## gaseous Ag(dmae)⁻, doublet, rearranged, anion of: (2-dimethylaminoethoxo)silver
ωB97X-D3(BJ) results
distance between Ag and O: 2.173 angstrom
distance between Ag and N: 4.328 angstrom

## gaseous Ag(hfac)(N2), hfac: hexafluoroacetylacetonato
PBE0-D3(BJ) results
d_Ag-O (central atom-ligand bond): 2.199 angstrom
d_Ag-N (central atom-ligand bond): 2.127 angstrom
intrinsic atomic orbital (IAO) charge of the central Ag atom: 0.75 e
Q_Bader of the central Ag: 0.75 e

## gaseous Ag(dmae)⁺, doublet, cation of: (2-dimethylaminoethoxo)silver
ωB97X-D3(BJ) results
distance between Ag and O: 2.410 angstrom
distance between Ag and N: 2.265 angstrom
∠N–Ag–O: 78 degrees